First-principles data

We ran r²SCAN+rVV10 on Ag2MgGeTe4 (I-42m) and found that its compression modulus is 45 GPa.
When a neutral missing Br atom in Ba₂AsBr (R3̄m) is calculated with DFT (r2SCAN), the total magnetic moment difference (cell with one vacancy minus perfect cell) is 1 μ_B.
When CrCuP₂S₆ (C2/c) is calculated with r²SCAN+rVV10, the interlayer slip barrier per unit area is 1.46 meV/Å² and the sliding energy barrier (higher value if there are two interlayer gaps) is 1.46 meV/Å².
When Ti5Si3 (P63/mcm) is calculated with DFT (r2SCAN), the heat of formation is -0.80 eV per atom. In experiments on it, the formation enthalpy is -579 kJ/mol (hexagonal).
When a MgRb₂Br₄(1 1 2) slab (I4/mmm) is calculated with r²SCAN+rVV10, the surface energy is 0.28 J/m^2.
When AlFe₁₄V (Cmmm) is calculated with DFT (r2SCAN), the ρ is 7.49 g/cm^3, the formation energy with respect to competing phases is 16 meV/atom, the atomization energy per atom is 4.67 eV per atom and the total density of states (TDOS) at EF is 0.54 per eV per atom.
When Nb3NiSi3 (C2/m) is calculated with DFT (r2SCAN), the heat of formation is -0.69 eV per atom.
When Ta₂HfC₂ (Immm) is calculated with DFT (PBEsol), the shear elastic modulus is 145 GPa and the modulus of elasticity is 360 GPa.